Cd6S5Se (P3m1) | Stillinger-Weber (force field) | bulk modulus B0: 60 GPa